Computed values

With r2SCAN+rVV10, we obtain for a dilute Cr impurity in 1T-VSe2 (remark: it replaces V) an enthalpy of dissolution per solute atom at saturation of 0.10 eV, a volume difference relative to the pure host of -2.8 Å³ per solute atom and a magnetic moment of the solute atom of -2.6 Bohr magnetons.
With r²SCAN, we obtain for a dilute Sn impurity in Ni2Ti4O (Fd-3m, cubic) (remark: it replaces Ni) an enthalpy of dissolution per solute atom at saturation of 0.73 eV and a volume difference relative to the pure host of 9.6 Å³ per solute atom.
With r²SCAN, we obtain for a dilute Zr solute in Ca2Zn15Ga2 (R-3m) (remark: it replaces Ca) an enthalpy of dissolution per solute atom at saturation of 0.51 eV and a volume difference relative to the pure host of -12.0 Å³ per solute atom.
Calculations on dilute B_Si in Fe3Zr2Si (P63/mmc, hexagonal) with r²SCAN yield an enthalpy of dissolution per solute atom at saturation of 1.81 eV and a volume difference relative to the pure host of -7.5 Å³ per solute atom.
Calculations on a dilute Zr impurity in boron carbide (B13C2) with r²SCAN (remark: it replaces B) yield an enthalpy of dissolution per solute atom at saturation of 1.40 eV and a volume difference relative to the pure host of 4.9 Å³ per solute atom.
With r²SCAN, we obtain for a dilute Mo impurity in IrLaSi (P213, cubic) (remark: it replaces Si) an enthalpy of dissolution per solute atom at saturation of 1.77 eV and a volume difference relative to the pure host of 8.0 Å³ per solute atom.
With r²SCAN, we obtain for a dilute S impurity in BiLa2O2 (I4/mmm, tetragonal) (remark: it replaces Bi) an enthalpy of dissolution per solute atom at saturation of 1.38 eV and a volume difference relative to the pure host of -8.4 Å³ per solute atom.
Calculations on a dilute Cu impurity in Td-WTe2 with r2SCAN+rVV10 (remark: it replaces W) yield an enthalpy of dissolution per solute atom at saturation of 1.44 eV and a volume difference relative to the pure host of 2.9 Å³ per solute atom.
With r²SCAN, we obtain for a dilute Sb impurity in Cu4Hf3Si2 (P-62m, hexagonal) (remark: it replaces Si) an enthalpy of dissolution per solute atom at saturation of 0.58 eV and a volume difference relative to the pure host of 10.3 Å³ per solute atom.
With r²SCAN, we obtain for a dilute Ni solute in YB4 (P4/mbm) (remark: it replaces Y) an enthalpy of dissolution per solute atom at saturation of 2.12 eV and a volume difference relative to the pure host of -0.6 Å³ per solute atom.
With r²SCAN, we obtain for a dilute Cu impurity in Ni3Ca4C5 (C2/m, monoclinic) (remark: it replaces Ni) an enthalpy of dissolution per solute atom at saturation of 0.34 eV and a volume difference relative to the pure host of 2.8 Å³ per solute atom.
With r²SCAN, we obtain for a dilute Ga impurity in Sc5Ge3 (P63/mcm, hexagonal) (remark: it replaces Ge) an enthalpy of dissolution per solute atom at saturation of -0.06 eV and a volume difference relative to the pure host of 2.0 Å³ per solute atom.